Computed values

huntite-type gadolinium ferroborate by r2SCAN+rVV10 -> C33 215 GPa, C44 48.6 GPa, C66 70.7 GPa